Computed values

Formula; Symmetry; Functional; Result
AlGe8; C2/m; r2SCAN meta-GGA; "ρ 4.94 g/cm3; cohesive energy per atom 3.82 eV per atom; DOS at EF 0.026 per eV per atom"
Ca3Cr2O8; R-3c; r2SCAN meta-GGA; "ρ 3.42 g/cm3; signed distance to the hull of all other phases (positive above) 38 meV atom⁻¹; cohesive energy per atom 5.43 eV per atom"
Pt2GaGeSe8; C2/m; r2SCAN+D4; "ρ 7.62 g/cm3; signed distance to the hull of all other phases (positive above) 53 meV atom⁻¹; DOS at EF 0.33 per eV per atom"
Ac3InO; Pm-3m; revTPSS; "ρ 9.28 g/cm3; DOS at EF 0.56 per eV per atom"